Simulation summary

[PBEsol+DMFT] FePt₃ (space group P4/mmm, #123), Sb(Fe) center, 1 in 8: largest local d moment surviving at long times in the paramagnet = 2.946 Bohr magnetons, max. instantaneous d moment = 3.079 Bohr magnetons
[PBEsol+DMFT] (001) CrCo surface (space group Pmma, #51), 8.6 Å film: largest local d moment surviving at long times in the paramagnet = 1.428 Bohr magnetons, max. instantaneous d moment = 2.582 Bohr magnetons, mass enhancement factor = 1.903
[PBEsol+DMFT] YPt₃Ni₂ (space group P6/mmm, #191): largest local d moment surviving at long times in the paramagnet = 0.162 Bohr magnetons, max. instantaneous d moment = 1.035 Bohr magnetons
[PBEsol+DMFT] YCuF₆ (space group R-3, #148): largest local d moment surviving at long times in the paramagnet = 1.790 Bohr magnetons, max. instantaneous d moment = 1.839 Bohr magnetons